{"formula": "unsupported 6-cation-layer Hf0.5Zr0.5O2 (101) slab cleaved from the tetragonal P42/nmc phase", "case": "indexed on a 3.6 × 3.6 × 5.2 Å cell, Hf and Zr in alternate planes, 1×2 cell, bare, doped with 1 Si for Hf per 90 Å² cell, dopants in the outermost cation layer at the face with the lower vacuum level before doping", "xc": "PBEsol on r²SCAN+rVV10 geometries", "remark": "the same calculation in r2SCAN+rVV10 missed its lab check", "segregation energy from the film's middle (negative if favorable) [eV per Si]": -0.145}
{"formula": "a free-standing (0001) film of 6 cation layers cut from hexagonal (P-3m1) La2O3", "case": "indexed on a 3.9 × 3.9 × 6.1 Å cell, 2×2 cell, bare, doped with 1 Si for La and 1 N for O per 53 Å² cell, dopants in the second cation layer", "xc": "r²SCAN+rVV10", "remark": "this method missed its lab check", "segregation energy from the film's middle (negative if favorable) [eV per Si]": -0.221}